With r2SCAN+rVV10, we obtain for an F atom (bonded to Mo; one of 2 alike) of intact adsorbed MoF6 on bare MgO(100) (coverage 0.71 per nm²) (remark: a bond of the surface opens) a bond length F-Mo of 1.85 Å and a height above the adsorbate-free surface's top heavy atom of 3.9 Å.